Crystal, Space group, System, Functional, Remark, Result, observed
ZnBa₃O₄(101̄4) surface, R3̄c, "Ba-terminated, with O beneath, from the bulk band edges", r2SCAN, -, electron affinity -0.02 eV, -
ordered Mg₀.₇₅Zn₀.₂₅O, P4/mmm, "aluminum atom occupying a magnesium lattice site (AlMg), site 1a at 0 0 0, in the growth that favours it most", r²SCAN with HSE06 band edges, -, formation energy with Fermi level in mid gap 0.19 eV, -
In₃Rh₂Y₂(001) surface, C2/m, "terminated by a half layer of In, with Y beneath", r2SCAN, -, work function 3.93 eV, -
La₃SbN₂(011) surface, Pmmn, "Sb-terminated, with 2 La beneath", r2SCAN, -, surface energy 0.93 J/m2, -
SnAg₂Te₂S, Cmc2₁, "aluminum atom occupying a tin lattice site (AlSn), in the growth that favours it most", r²SCAN+rVV10 with HSE06 band edges, further charges may be stable, formation energy with Fermi level at valence band top (charge -1) 1.09 eV, -
MgAs₂(211) surface, I4₁22, "terminated by a half layer of As, with Mg beneath, from the bulk band edges", HSE06, -, ionization energy 5.69 eV, -
U₂CsO₆, Imma, -, r²SCAN+U, -, energy above hull 0.0 meV/atom; density 6.64 g/cm³, "U2CsO6 (α, rhombohedral): density 7.16 g/cm³ (directly measured density)"
NaRbS, P4/nmm, "sodium-on-rubidium antisite defect (NaRb), in the growth that favours it most", r²SCAN+rVV10 with HSE06 band edges, -, formation energy with Fermi level in mid gap 0.47 eV, -
Zr₀.₆₂₅V₀.₃₇₅O₂, P2₁/c, random-alloy phase, r2SCAN, "The cell didn't keep the structure that is given, since its atoms lie 0.33 Å (rms) from their sites, so its values are those of a distorted form", volume 11.0 Å³/atom, -
Al₄SrO₇, C2/c, "neutral oxygen vacancy (VO), site 8f at 0.12 0.26 0.67, O-rich", r2SCAN, -, formation energy 6.41 eV, -
Ni₀.₂₅Mg₀.₇₅WO₄, P2/c, random-alloy phase, r²SCAN+U, -, mean sizes of spin moments in atomic spheres (Ni) 1.71 μB, -
diamond (C), -, oxygen–oxygen complex (OC–OC), HSE06, shallow levels aren't counted, highest stable charge 2 e; lowest stable charge -2 e, -
ordered Hf₀.₅Zr₀.₅O₂, Pc, "aluminum–yttrium complex (AlZr–YHf), an ordered alloy", r2SCAN, -, metastable transition level above valence band (0/-1) 0.68 eV; metastable transition level above valence band (-1/-2) 0.56 eV, -
Pu₃Si₂(101̄) surface, P2₁/c, "Pu-terminated, with Pu and 2 Si beneath", r2SCAN, -, outer atoms move out from slab middle (Pu) -0.22 Å, -
TaI₂Cl₃, P1̄, "molybdenum atom occupying a tantalum lattice site (MoTa), in equilibrium with the phases into which the crystal would decompose", r²SCAN+rVV10 with HSE06 band edges, -, formation energy with Fermi level at valence band top (charge +1) 1.47 eV; formation energy with Fermi level at valence band top (charge 0) 1.96 eV; formation energy with Fermi level at valence band top (charge -1) 3.52 eV; formation energy with Fermi level at valence band top (charge -2) 6.17 eV, -
orthorhombic PdS2, Pbca, N on S's site, HSE06, -, transition level above valence band (0/-1) 0.66 eV; transition level below conduction band (0/-1) 0.20 eV, -